r2SCAN+rVV10 predicts that hexagonal perovskite Nb<sub>4</sub>Ba<sub>5</sub>O<sub>15</sub> has a density of 6.31 g/cm³, an energy above competing phases of -58 meV/atom and a cohesive energy of 6.65 eV/atom.
DFT-r2SCAN predicts that rhombohedral NbZr<sub>3</sub>C<sub>4</sub> (No. 166) has a density of 6.85 g/cm³, an energy above competing phases of 7 meV/atom, a cohesive energy of 7.66 eV/atom and a states at Fermi level of 0.25 per eV per atom.